| crystal | space group | case | theory | remark | average displacement of first-nearest-neighbor atoms away from the defect site [angstrom] | displacement d_max of the most displaced host atom [angstrom] |
|---|---|---|---|---|---|---|
| Hf3Rh2Al3 | P-62m | neutral Hf-on-Rh antisite, 24-atom cell | r2SCAN | - | 0.077 | 0.138 |
| Ni₄P₂Ta | P4₂/mnm | neutral V_P defect, 28-atom supercell | r2SCAN | - | -0.122 | 0.354 |
| Sn2O3 | C2/m | neutral O vacancy (site 1 of 3), 30-atom cell | rVV10 | - | 0.083 | 0.400 |
| theta-aluminum(III) oxide | C2/m | neutral V_Al defect (4-fold site), 30-atom supercell | r2SCAN | - | 0.093 | 0.152 |
| ordered Mg₀.₂₅Zn₀.₇₅Cu | P4/mmm | neutral V_Zn defect (site 3 of 3), 32-atom supercell | r2SCAN | - | -0.139 | 0.139 |
| S₂Se₈Sn₄Zr | P3m1 | neutral V_Se defect (site 1 of 8), 45-atom supercell | r²SCAN+D3(BJ) | - | 0.059 | 0.586 |
| FeSb₅Zr₁₀ | C2 | neutral V_Zr defect (15-fold site), 32-atom supercell | r2SCAN | - | 0.006 | 0.133 |
| monoclinic caustic soda | - | neutral V_O defect, 24-atom supercell | r2SCAN | - | -0.825 | 0.829 |
| BiCuHfS₄ | Imma | neutral V_Hf defect, 28-atom supercell | r2SCAN | - | 0.074 | 0.310 |
| CaIn₆Pd₆ | C2/m | neutral V_In defect (14-fold site), 26-atom supercell | r2SCAN | - | -0.062 | 0.478 |
| HfN₃Sc₂ | P3̄m1 | neutral V_Hf defect, 24-atom supercell | r2SCAN | - | 0.118 | 0.119 |
| MoPt₂Si₃ | Pmc2₁ | neutral Pt_Si defect (next to 2 Mo, 4 Pt and 2 Si), 24-atom supercell | r2SCAN | - | 0.082 | 0.268 |
| AlNb₃Ru₄ | P4/mmm | neutral Al_Nb defect (14-fold site), 32-atom supercell | r2SCAN | - | -0.104 | 0.244 |
| Ag3O | P-31m | neutral O vacancy, 24-atom cell | r2SCAN | - | -0.155 | 0.155 |
| Cd5Se3Te2 | I-4m2 | neutral Cd vacancy (site 2 of 3), 30-atom cell | PBEsol | - | -0.162 | 0.207 |
| AuBa₂Ga₄Pt₃ | P4̄m2 | neutral V_Pt defect (4-fold site), 30-atom supercell | r2SCAN | - | 0.124 | 0.204 |
| AuIrLa₃ | Cmcm | neutral V_Ir defect, 30-atom supercell | r2SCAN | - | 0.019 | 0.094 |
| Mo₂S₈WZr | P3m1 | neutral V_Mo defect (site 1 of 2), 36-atom supercell | r²SCAN+rVV10 | - | 0.049 | 0.333 |
| Cd₂PbSTe₂ | P3m1 | neutral V_S defect, 24-atom supercell | r2SCAN | - | -0.323 | 0.862 |
| Ge₆Lu₄Ru₇ | Im3̄m | neutral V_Lu defect, 34-atom supercell | r2SCAN | - | -0.120 | 0.161 |
| MgZn3SSe3 | Cm | neutral Mg vacancy, 32-atom cell | r2SCAN | - | -0.083 | 0.210 |
| Sc₂ZnZr | P4/mmm | neutral Sc_Zr defect, 32-atom supercell | r2SCAN | - | 0.033 | 0.040 |
| Mo₄P₆TaW | P1 | neutral P_Mo defect (site 3 of 4), 36-atom supercell | r2SCAN | - | 0.022 | 0.082 |
| AuGaZr₄ | P4/mcc | neutral Zr_Au defect, 24-atom supercell | r2SCAN | - | 0.041 | 0.054 |
| YTlP2Se6 | P21 | neutral P-on-Se antisite (site 6 of 6), 40-atom cell | r2SCAN | - | -0.153 | 0.155 |
| C₃N₃V₂Zr₄ | P3m1 | neutral Vac_C defect (site 2 of 3), 36-atom supercell | r2SCAN | doubtful | 0.088 | 0.103 |
| AgAl₆Ca | P4/mmm | neutral V_Al defect (4-fold site), 32-atom supercell | r2SCAN | - | -0.133 | 0.253 |
| TaRhZn2 | P4mm | neutral Ta vacancy, 32-atom cell | r2SCAN | - | -0.034 | 0.123 |
| Ge₄PdRh₃Sr₂ | P4̄m2 | neutral V_Rh defect (5-fold site), 30-atom supercell | r2SCAN | - | -0.022 | 0.222 |
| Pb₇S₅SeTe | Cm | neutral V_S defect (site 3 of 5), 42-atom supercell | r2SCAN | - | -0.088 | 0.185 |
| Ga₅PtSc₃ | P6̄2m | neutral Pt_Sc defect, 27-atom supercell | r2SCAN | - | -0.018 | 0.215 |
| As₄Ca₃P₂Sr₃ | P6̄2m | neutral V_P defect, 36-atom supercell | HSE06 | - | 0.247 | 0.247 |